Measurements on CoSO4 (CrVO4 type, Cmcm) find an ordered moment of 3.3 μB (for Co). Calculations on CoSO₄ in Cmcm (ferromagnetic (001) sheets with alternating magnetization) with DFT (r2SCAN) yield a largest spin moment on one atom of 2.721 μB.